1. free-standing (001) slab of tetragonal (P42/nmc) ZrO2 with 6 cation layers, indexed on a 3.6 × 3.6 × 5.2 Å cell, with 1 × (O replaced by 2 Cl) on each face per 26 Å² cell: PBEsol on r2SCAN+rVV10 geometries (remark: not checked against measurements; it may have no barrier to the lower form; only metastable) surface energy (mean of both faces, relative to the crystal and free HCl and H2O at 0 K) 1.10 J/m², energy relative to the bulk monoclinic (P21/c) phase and free HCl and H2O at 0 K 374.3 meV per cation, energy change from the bare film (per O replaced by 2 Cl, taking up HCl and giving off H2O, negative if favorable) -0.410 eV, magnitude of the difference between its faces' vacuum levels 0.00 eV
2. M-phase (P21/c) Hf0.5Zr0.5O2 (111) film with 10 layers of metal ions and vacuum on both sides, Hf and Zr in alternate planes, bare: LDA on r2SCAN+rVV10 geometries (remark: not checked against measurements) surface energy (mean of both faces) 1.58 J/m², energy relative to the bulk monoclinic (P21/c) phase 241.4 meV per cation, magnitude of the difference between its faces' vacuum levels 0.05 eV
3. substrate-free HfO2 film with a thickness of 7 cation layers, cut parallel to the (010) plane of the polar Pca21 crystal, polar axis c, bare: HSE06 on r2SCAN+rVV10 geometries (remark: not checked against measurements) surface energy (mean of both faces) 1.97 J/m², energy relative to the bulk monoclinic (P21/c) phase 534.1 meV per cation, energy of the crystal that it was cut from relative to the bulk monoclinic (P21/c) phase 72.4 meV per cation, magnitude of the difference between its faces' vacuum levels 0.24 eV